Simulation summary

Q: What does PET-OMat-S (machine-learned potential) give for ε-Ti2N (space group P42/mnm) (under uniaxial strain of +0.75% in the [110] direction)?
A: The strain energy Es is 0.694 meV atom⁻¹ and the σ_uniaxial (tensile > 0) is 1.962 GPa.

Q: What does DFT-LDA give for CsCl-type KH (space group Pm-3m) ((001) biaxial strain, ε = -2.4%)?
A: The strain energy Es is 4.017 meV atom⁻¹ and the mean in-plane normal stress in the tension-positive convention is -1.654 GPa.

Q: What does PET-OMAD-S (machine-learned potential) give for 3R-AgAlO2 (under uniaxial strain of -0.75% in the [1-100] direction)?
A: The strain energy Es is 0.550 meV atom⁻¹ and the σ_uniaxial (tensile > 0) is -2.094 GPa.

Q: What does r²SCAN give for KRbLaYTe4 (space group P2/m) (-0.8% biaxial strain in the (001) plane)?
A: The strain energy Es is 0.884 meV atom⁻¹ and the mean in-plane normal stress in the tension-positive convention is -0.462 GPa.